Computed values

CaNi2Sb2 (space group P4/nmm, #129) by r2SCAN meta-GGA → states at the Fermi level 0.55 per eV per atom
NaNiPu2S4 (space group Cmcm) by HSE06 hybrid DFT → calculated gap of one spin 2.37 eV
AgSbTe (space group C2/m) by r2SCAN+rVV10 → mean interband ε2 from 800 to 2500 nm 14
Rh2PtSn2 (space group Cmc21, #36) by r2SCAN meta-GGA → plasma frequency 3.09 eV, rms Fermi velocity 3.93 ×10⁵ m/s, resistivity times mean free path 21.9 ×10⁻¹⁶ Ω m², lowest plasma frequency 2.48 eV, highest plasma frequency 3.39 eV, resistivity times mean free path along best axis 19.1 ×10⁻¹⁶ Ω m²
Rb2Pb2Te2S (space group C2/m) by r2SCAN+rVV10 shifted to the HSE06 gap → calculated onset above band gap 0.14 eV, onset of direct absorption at 10 per μm 2.07 eV, direct absorption at 589 nm 15 per μm, efficiency of an ideal solar cell 0.5 μm thick by direct absorption 26.7 %
Tl5I5Br (space group C2/m, #12) by r2SCAN+rVV10 → states at Fermi level with spin-orbit coupling 0.39 per eV per atom
TiFeGa5 (space group P4/mmm, #123) by r2SCAN meta-GGA → resistivity times mean free path along worst axis 22.5 ×10⁻¹⁶ Ω m²
Mo2Co3Si (space group P63/mmc, #194) by r2SCAN meta-GGA → volume 12 Å³ per atom
Sc4AgGa3 (space group P4/mmm, #123) by r2SCAN meta-GGA → volume 19 Å³ per atom
Ac(OH)Br2 (space group P21/m, #11) by HSE06 hybrid DFT → calculated band gap 5.3 eV
Au8In2Si (space group Cm, #8) by r2SCAN meta-GGA → states at the Fermi level per eV per atom of its element (Au 5d) 0.083, states at the Fermi level per eV per atom of its element (In 5s) 0.12, states at the Fermi level per eV per atom of its element (In 5p) 0.37, states at the Fermi level per eV per atom of its element (Si 3p) 0.31
IrIn4S2 (space group C2/m, #12) by r2SCAN+rVV10 → permittivity at 633 nm (ε1) 5.6, permittivity at 633 nm (ε2) 7.0
XeF2 (space group I4/mmm, #139) by r2SCAN+rVV10 → gap slope with pressure -172 meV/GPa, calculated gap slope with log volume 2.84 eV, calculated least direct gap slope with log volume 2.98 eV, hydrostatic bulk modulus 16.5 GPa [observed: bulk modulus 9.8 GPa (solid, 298 K)]
TaV3C (space group Pnma, #62) by r2SCAN meta-GGA → elastic constant (C11) 443 GPa, elastic constant (C12) 152 GPa, elastic constant (C13) 148 GPa, elastic constant (C22) 443 GPa, elastic constant (C23) 156 GPa, elastic constant (C33) 424 GPa
MnCo4In (space group F-43m, #216) by r2SCAN meta-GGA → magnetisation 1.61 T, spin polarisation at Fermi level -66 %
MnH2Se2O8 (space group P21/c) by r2SCAN+U → bulk modulus 27 GPa